Q: What does DFT (PBEsol) give for Co5RuAl6 intermetallic [Cmmm, orthorhombic]?
A: The theoretical band gap is 0.00 eV.

Task: estimate the HSE06 hybrid DFT result for Ta2Se3 [P21/m] (+1.5% biaxial strain in the (001) plane).
Answer: theoretical band gap 0.00 eV

Q: What does r2SCAN meta-GGA give for SnGeSi2O8 [P3]?
A: The lattice constant a is 5.192 Å, the lattice constant c is 9.152 Å, the density is 2.919 g/cm³ and the mean distance to the nearest neighbour is 1.648 Å.

Task: estimate the r2SCAN meta-GGA result for C5Br8F4N2O [C2/c].
Answer: theoretical band gap 2.97 eV

Task: estimate the DFT-LDA result for Ge2N2O [Imm2, orthorhombic].
Answer: mean electron mass 0.36 electron masses

Task: estimate the MACE-MPA-0 (machine-learned potential) result for CuNbO3 [P21/c] (+0.8% biaxial strain in the (100) plane).
Answer: energy relative to the unstrained cell 0.764 meV/atom and mean in-plane stress, positive in tension 1.301 GPa

Task: estimate the TASK result for C6H6S6 [P2_1/c, monoclinic].
Answer: mean electron mass 1.79 electron masses

Task: estimate the rMS-RPBEl result for magnesium scandium nitride (Mg2Sc6N) [Fm-3m, cubic].
Answer: theoretical band gap 0.00 eV